DFT results

compound	symmetry	method	remark	result
chalcopyrite AgAlTe₂	-	full matrix elements in PBEsol, on HSE06's bands	-	electron mobility from full matrix elements 1300 cm²/(V s); hole mobility from full matrix elements 180 cm²/(V s)
CN₂Zn	#122	full matrix elements in PBEsol, on HSE06's bands	not converged	electron mobility from full matrix elements 31 cm²/(V s)
As₃Be₂PSn₂	#5	full matrix elements in PBEsol, on HSE06's bands	-	electron mobility from full matrix elements 320 cm²/(V s); hole mobility from full matrix elements 860 cm²/(V s)
ZnGa2GeN4	I-42m	full matrix elements in PBEsol, on HSE06's bands	-	electron mobility from full matrix elements 1600 cm²/(V s)